First-principles data

PdSeO$_{3}$ (space group C2/m); HSE06+D3; computed minimum vertical gap between the valence and conduction bands: 2.54 eV; crystal density: 5.31 g/cm3; E$_{hull}$ (compound itself excluded from the hull): 3 meV per atom
scheelite ThGeO$_{4}$; HSE06 hybrid DFT; computed minimum vertical gap between the valence and conduction bands: 6.12 eV